DFT results

[DFT (r2SCAN)] hcp Zr (11-28)[1-100] symmetric tilt grain boundary (remark: not checked against measurements): single-crystal cleavage work parallel to the boundary planes = 3.79 J/m2
[DFT (r2SCAN)] Σ13 [-111] STGB with a (431) boundary plane in FCC Au (remark: not checked against measurements): single-crystal cleavage work parallel to the boundary planes = 2.12 J/m2
[DFT (r2SCAN)] (31-42) twin in hcp Re (remark: not checked against measurements): single-crystal cleavage work parallel to the boundary planes = 7.20 J/m2
[DFT (r2SCAN)] the Σ83 (119)[1-10] symmetric tilt grain boundary in fcc Ag (remark: not checked against measurements): single-crystal cleavage work parallel to the boundary planes = 2.10 J/m2
[DFT (r2SCAN)] the Σ3 (55-1)/(117)[1-10] asymmetric tilt grain boundary in rock-salt TaC (remark: not checked against measurements): single-crystal cleavage work parallel to the boundary planes = 5.83 J/m2
[DFT (r2SCAN)] the Σ67 (337)[1-10] symmetric tilt grain boundary in fcc Al (remark: not checked against measurements): single-crystal cleavage work parallel to the boundary planes = 2.14 J/m2
[DFT (r2SCAN)] (30-34) twin grain boundary in WC-structure TaN (remark: not checked against measurements): single-crystal cleavage work parallel to the boundary planes = 6.87 J/m2
[DFT (r2SCAN)] twin boundary on the (-203) plane of β-Ga2O3 (remark: not checked against measurements): single-crystal cleavage work parallel to the boundary planes = 2.92 J/m2